Compound, Case, Functional, Remark, Oxygen-17 quadrupolar coupling C_Q [MHz]
amorphous In-Ga-Zn oxide (In:Ga:Zn = 1:1:4), "O atom (bonded to 4 Zn at 1.91 to 2.18 Å), defect-free, quenched sample 4", r²SCAN with semicore states, "such values missed their lab check; a learned potential made the glass; the sign means little, as η is near 1", -1.08